{"formula": "C", "sg": "Fd-3m", "case": "F on C's site, charge +2, 1 unpaired electron", "xc": "DFT-PBEsol", "remark": "from a small supercell, whose images affect the defect strongly; rough, as a distortion around the defect is nearly unstable; rough, as it relaxed to another structure than r2SCAN's; that move may be an artifact of one k-point", "on-site force constant of F (softest direction) [eV/Å²]": 3.7, "on-site force constant of F (intermediate direction) [eV/Å²]": 4.1, "on-site force constant of F (stiffest direction) [eV/Å²]": 7.0}
{"formula": "zinc-blende InAs", "sg": "F-43m", "case": "interstitial F, charge -1", "xc": "DFT-PBEsol", "remark": "the host's gap nearly or wholly closes in this functional", "on-site force constant of F (in any direction) [eV/Å²]": 2.9}